Calculated properties

compound  space group  method  result
Zr₄BiSbP₂  P6̄m2  r²SCAN  Sb 5s electron count per atom (filled states) 1.5; centre of gravity of the occupied Sb 5s states with respect to the Fermi energy -9.61 eV; Sb 5p electron count per atom (filled states) 3.6; centre of gravity of the occupied Sb 5p states with respect to the Fermi energy -2.82 eV; P 3p electron count per atom (filled states) 3.7; centre of gravity of the occupied P 3p states with respect to the Fermi energy -4.06 eV
Rb₂LiTiSb₂  Ibam  r2SCAN+rVV10  Rb 4p electron count per atom (filled states) 6.0; centroid of the occupied Rb 4p PDOS (E_VBM = 0) -12.13 eV; Ti 3d electron count per atom (filled states) 2.8; centroid of the occupied Ti 3d PDOS (E_VBM = 0) -1.08 eV; Sb 5s electron count per atom (filled states) 1.7; centroid of the occupied Sb 5s PDOS (E_VBM = 0) -8.49 eV
Sr3NiZn2  Pnma  r²SCAN  Ni 3d electron count per atom (filled states) 9.2; centre of gravity of the occupied Ni 3d states with respect to the Fermi energy -1.53 eV; Zn 3d electron count per atom (filled states) 10; centre of gravity of the occupied Zn 3d states with respect to the Fermi energy -7.34 eV
C₉H₉N  P2₁/c  r2SCAN+rVV10  C 2p electron count per atom (filled states) 2.9; centroid of the occupied C 2p PDOS (E_VBM = 0) -4.10 eV; H 1s electron count per atom (filled states) 0.7; centroid of the occupied H 1s PDOS (E_VBM = 0) -5.12 eV; N 2p electron count per atom (filled states) 3.6; centroid of the occupied N 2p PDOS (E_VBM = 0) -2.98 eV
EuZnSn  Pnma  r²SCAN  Sn 5s electron count per atom (filled states) 1.4; centre of gravity of the occupied Sn 5s states with respect to the Fermi energy -7.73 eV; Sn 5p electron count per atom (filled states) 3.4; centre of gravity of the occupied Sn 5p states with respect to the Fermi energy -2.43 eV
V₃NiRu₄  I4/mmm  r²SCAN  V 3d electron count per atom (filled states) 3.8; centre of gravity of the occupied V 3d states with respect to the Fermi energy -2.70 eV; Ni 3d electron count per atom (filled states) 8.8; centre of gravity of the occupied Ni 3d states with respect to the Fermi energy -1.66 eV; Ru 4d electron count per atom (filled states) 7.3; centre of gravity of the occupied Ru 4d states with respect to the Fermi energy -3.22 eV
Pr12Re5C15  P-62m  r²SCAN  Pr 5d electron count per atom (filled states) 2.0; centre of gravity of the occupied Pr 5d states with respect to the Fermi energy -2.93 eV; Re 5d electron count per atom (filled states) 5.6; centre of gravity of the occupied Re 5d states with respect to the Fermi energy -3.43 eV; C 2p electron count per atom (filled states) 3.2; centre of gravity of the occupied C 2p states with respect to the Fermi energy -3.65 eV
BaAl₃  Pmma  r²SCAN  Ba 5p electron count per atom (filled states) 5.9; centre of gravity of the occupied Ba 5p states with respect to the Fermi energy -14.03 eV; Al 3p electron count per atom (filled states) 2.4; centre of gravity of the occupied Al 3p states with respect to the Fermi energy -3.13 eV